formula	space group	system	method	remark	substitution energy [eV]
GaAl3N4	Pm	Si substituting for Al (site 1 of 3), 1 in 12	r²SCAN+D4	doubtful: it includes the strain energy of another functional's geometry	3.39
MoN2Nb	P-6m2, no. 187	W replacing Mo (WMo), 1 in 9	r²SCAN	-	0.37
vacancy-ordered double perovskite caesium hexachloroplumbate(IV)	-	Sb replacing Pb (SbPb), 1 in 4	r²SCAN+D3(BJ)	doubtful: it includes the strain energy of another functional's geometry	-0.11
AsIn6P5	P1, no. 1	Si replacing P (SiP) (site 4 of 5), 1 in 10	PBE	doubtful	1.55
ordered HgS0.5Te0.5	P3m1, no. 156	Ga replacing Hg (GaHg) (next to 1 S and 3 Te), 1 in 18	PBEsol	-	-0.60
LuSc2N3	C2/m	Ba substituting for Lu, 1 in 5	PBE	doubtful	6.76
Al3CuNi	P3m1, no. 156	Ag replacing Ni (AgNi), 1 in 6	PBE	-	1.98
Nb2CP	P63/mmc	S substituting for P, 1 in 8	r²SCAN	-	-0.19
Mg2AuZnSn2	R3m	Mn substituting for Mg (4-fold site), 1 in 8	PET-OMat-S (machine-learned potential)	-	0.85
Ge2TeSe	R3m	Bi substituting for Te (site 2 of 2), 1 in 8	RPBE	doubtful: it includes the strain energy of another functional's geometry	1.17
LiHg3	P63/mmc	Ag substituting for Li, under +1.2% of biaxial strain in the (0001) plane, 1 in 6	r²SCAN	doubtful: it includes the strain energy of another functional's geometry	1.15
alpha-trisilicon tetranitride	-	C replacing N (CN) (site 4 of 4), 1 in 16	PBE+D3(BJ)	doubtful: it includes the strain energy of another functional's geometry	3.76
2H-stannic sulfide	-	Bi replacing Sn (BiSn), under -2.4% of biaxial strain in the (0001) plane, 1 in 9	PBE+D3(BJ)	-	1.54
Ge2SbScTe5	P3m1, no. 156	Mg replacing Sb (MgSb), 1 in 4	MACE-MPA-0 (machine-learned potential)	doubtful: it includes the strain energy of another functional's geometry	-1.38
CoPtSi2	Pmc21, no. 26	Mn replacing Co (MnCo), 1 in 8	PET-OMat-S (machine-learned potential)	-	0.50
Co2Cu	P-3m1, no. 164	Zn replacing Co (ZnCo), 1 in 18	r²SCAN	doubtful: it includes the strain energy of another functional's geometry	0.07